Within DFT-PBE, NiMn2SnO6 (space group R3) (+1.5% biaxial strain in the (0001) plane) is found to have a net spin moment of 0.60 μ_B/atom.

monoclinic Li4MnO12Te3 (space group #3) was studied in PBE+U, where its net spin moment equals 0.15 μ_B/atom.

VSe2 (space group P-3m1) was studied in PBE+D3(BJ) (remark: not the ground state; doubtful), where its net spin moment equals 0.17 μ_B/atom.

orthorhombic Al4Ir2MnNi (space group #65) (keeping the MnCo2NiAl4 lattice) was studied in RPBE, where its net spin moment equals 0.12 μ_B/atom.

cubic MnNiSiV (space group #216) (at 16 GPa) was studied in DFT-PBE, where its net spin moment equals 0.38 μ_B/atom.

CdCl2-type Cl2Ni (-2% equibiaxial strain in (0001)) was studied in DFT (LDA), where its net spin moment equals 0.67 μ_B/atom.

tetragonal CrMn3Zn4 (space group #123) was studied in DFT-PBE (remark: not the ground state), where its net spin moment equals 1.43 μ_B/atom.

Within DFT-r2SCAN, rhombohedral AuMn2NiSb2 (space group #160) is found to have a net spin moment of 1.50 μ_B/atom.

Within DFT-PBE, MnFePd3Ni3 (space group P-4m2) (+1% uniaxial strain along [110]) is found to have a net spin moment of 1.20 μ_B/atom.

orthorhombic perovskite Br3CsEu was studied in PBE+U, where its net spin moment equals 1.40 μ_B/atom.

orthorhombic GeMn5NiSn (space group #38) (uniaxial strain ∥ [001]: -1.5%) was studied in DFT (LDA), where its net spin moment equals 1.04 μ_B/atom.

Within SCAN, cubic GeMn3 (space group #221) is found to have a net spin moment of 1.77 μ_B/atom. When GeMn3 (D0_22, I4/mmm) is measured, the saturation moment per atom is 0.23 μB (298 K, composition Mn3.4Ge).

Within DFT (LDA), hexagonal AsGaTb (space group #187) is found to have a net spin moment of 2.17 μ_B/atom.

calcite-type BFeO3 (space group #167) was studied in DFT-PBE (remark: not the ground state), where its net spin moment equals 1.00 μ_B/atom.

Within PW91, CoCu (space group P-6m2) is found to have a net spin moment of 0.83 μ_B/atom.

Within DFT-PBE, rhombohedral Bi2FeO6Ru (space group #146) (-2.4% equibiaxial strain in (0001)) (remark: not the ground state; doubtful) is found to have a net spin moment of 0.40 μ_B/atom.